| formula | case | functional | remark | result |
|---|---|---|---|---|
| SiH3(NMe2) adsorbed on bare Pt(111) | coverage 0.94 per nm², reacted: split into SiC2H6N (on Pt) and 3 × H (on Pt), 3 Si-H bonds opened | rev-vdW-DF2 | - | shortest Si(adsorbate)-Pt(surface) bond length 2.27 Å |
| cyclo[C(CH3)(SiCl)CHCHCHCH] on Si-terminated PtSi(011) (axes b < a < c) | - | rev-vdW-DF2 | the surface itself rearranges | shortest adsorbate-to-substrate Si–Pt bond distance 2.46 Å; nearest-neighbour distance from adsorbate Si to surface Si 2.48 Å; shortest adsorbate-to-substrate C–Si bond distance 1.95 Å; longest intra-adsorbate C-C bond length 1.57 Å; intra-adsorbate C–Si bond length 2.00 Å; intra-adsorbate Si–Cl bond length 2.11 Å |